When NiHf4Ge(100) (I422, no. 97) (12.9 Å film) is calculated with HSE06, the calculated band gap is 0.0 eV.
When a neutral Ru interstitial in KRuTeO6 (P312) (27-atom cell, from the pure elements) is calculated with r2SCAN (remark: not the ground state), the defect formation energy is -0.5 eV.
We ran HSE06 on a (100)-oriented film of Al3YO6 (about 10 Å thick (on the ordered crystal's own axes), with Sc for the outermost Al) and found that its ionization energy is 3.2 eV.
When MoFr2OCl5(100) (I4mm, no. 107) (14.5 Å film) is calculated with HSEsol, the ionization energy is 6.7 eV.